In7As4Sb3 (P1, triclinic), substitutional cadmium impurity at the indium site (site 2 of 4), 1/14 substitution by r2SCAN → lattice parameter a 6.301 Å, b lattice parameter 7.712 Å, c 9.938 Å, mean distance between the dopant and its 4 nearest neighbours 2.694 Å, volume change per atom -0.542 %
CaZnHf2O4F4 (Cm, monoclinic) by SevenNet-0 (machine-learned potential) → heat of formation -3.2 eV atom⁻¹
SrSnP, (100) surface slab, ~9 Å thick, indexed on the ordered crystal's axes, outermost Sn replaced by Ga by r²SCAN+rVV10 → electronic density of states near the Fermi level (within about 0.2 eV) 0.243 states/eV per atom
SrGaSnH (P3m1, trigonal), substitutional bismuth impurity at the tin site, 1/9 substitution by HSE06 → computed widest DOS gap near the Fermi level EF 0.227 eV, computed gap between the highest occupied and lowest unoccupied levels 0.000 eV, highest spin moment of any atom 0.070 Bohr magnetons
zinc-blende AlP (F-43m, cubic), (110) surface plane, thickness t = 7.7 Å by HSE06@PBE → EA 4.2 eV
Hf4ZnSn (C2/m, monoclinic), (010) surface plane, thickness t = 7.3 Å by PBEsol → E_surf 2.0 J/m²
Cu2GaAlO4 (P-3m1), (11-20) surface, 4.4 Å film by PBEsol → E_surf 1.3 J/m²
ordered Cd0.5Zn0.5S0.125Te0.875 (P1, triclinic), neutral vacant cadmium site (site 3 of 4), 32-atom supercell, referenced to the pure elements by r2SCAN (remark: doubtful: it includes the strain energy of another functional's geometry) → defect formation energy 2.7 eV
CaFe2PAs (I4mm), (100) surface, 7.8 Å film by PBE (remark: doubtful) → electronic density of states near the Fermi level (within about 0.2 eV) 1.134 states/eV per atom
ordered Ga0.5Al0.5As0.5Sb0.5 (R3m, rhombohedral), (11-20) surface plane, thickness t = 10.5 Å by PBEsol → EA 4.4 eV
ordered Na0.5Li0.5Ta0.5Nb0.5O3 (R3, rhombohedral) by HSE06@PBE → computed widest DOS gap near the Fermi level EF 5.124 eV, computed gap between the highest occupied and lowest unoccupied levels 5.124 eV
ordered K0.5Na1.5Se (P-4m2, tetragonal) by LDA → bulk modulus K 26 GPa
fluorite-type PtAl2 (Fm-3m), (111) surface, 3.4 Å film by PBEsol → E_surf 1.3 J/m²
Ga2AlAs3 (Imm2, orthorhombic), substitutional zinc impurity at the gallium site, 1/10 substitution by PBEsol → substitutional energy 0.8 eV
ZrS2, neutral Zr vacancy in a sheet, 36-atom cell, Zr-rich by PBE (remark: doubtful: it includes the strain energy of another functional's geometry) → defect formation energy 7.0 eV
rhombohedral NaNbO3 (R3c, rhombohedral) by HSE06@PBE → computed Eg 4.6 eV [experiment: NaNbO3 (Pbcm): band gap 3.4 eV (approximate typical value)]
ordered HgTe0.25Se0.75 (P-43m, cubic) by PBEsol (remark: doubtful) → GH 11.40 GPa, isotropic Young's modulus in the Voigt–Reuss–Hill (VRH) scheme 31.72 GPa, polycrystalline Poisson's ratio ν (Hill average) 0.391, aggregate compressional wave velocity VP 2.828 km s⁻¹, shear sound speed (polycrystalline) 1.196 km s⁻¹, Debye temperature from elastic constants 129.0 K
Fe2Ni (P-3m1, trigonal), (10-10) surface plane, thickness t = 3.5 Å by PBE → electronic density of states near the Fermi level (within about 0.2 eV) 1.201 states/eV per atom, spin polarization near EF -71.35 %, highest spin moment of any atom 2.833 Bohr magnetons
TiWAl6 (C2/m, monoclinic), neutral titanium on the aluminum site (next to 8 Al, 1 Ti and 3 W), 24-atom simulation cell by PBE → electronic density of states near the Fermi level (within about 0.4 eV) 0.426 states/eV per atom
NaInO2 (R-3m, rhombohedral) by PBE → average volume per atom 13 A^3/atom
hexagonal WSi2, neutral vacant silicon site, 27-atom cell, W-rich growth conditions by PBEsol → defect formation energy 0.8 eV
Li3YBi2 (P-3m1, trigonal), neutral vacant yttrium site, 36-atom supercell, referenced to the pure elements by SCAN (remark: doubtful: it includes the strain energy of another functional's geometry) → defect formation energy 4.0 eV
Al6P4SbAs (Cm, monoclinic) by HSE06@PBE → computed direct gap Eg,dir 1.751 eV
RuPdNiSi6 (I4mm, tetragonal), (100) surface plane, thickness t = 5.9 Å by PBE → electronic density of states near the Fermi level (within about 0.2 eV) 0.406 states/eV per atom
Bi2O2Te (I4/mmm), (100) surface, 5.9 Å film by PBE → electronic density of states near the Fermi level (within about 0.2 eV) 0.178 states/eV per atom
TaW (Cmme), (110) surface, 6.6 Å film by PET-OMAD-S (machine-learned potential) → E_surf 3.3 J/m²
CuAu7 (Fm-3m, cubic) by r2SCAN → electronic density of states near the Fermi level (within about 0.4 eV) 0.278 states/eV per atom
SnSSe (P6_3mc, hexagonal), isolated sheet, 4-layer stack by MS2 (remark: doubtful) → EA 5.9 eV
TaMoS2Se2 (Pm, monoclinic), isolated sheet, 2-layer stack by PBEsol → work function Φ 5.7 eV
B2 ScAg, (110) surface plane, thickness t = 7.2 Å by PBEsol → E_surf 1.3 J/m²
Ni2Ge3 (P-3m1) by SevenNet-l3i5 (machine-learned potential) → frequency of the lowest Γ-point optical mode (negative values denote imaginary frequencies) 68.54 cm⁻¹
CdTiBr3Cl3, isolated sheet by PBEsol → EA 5.6 eV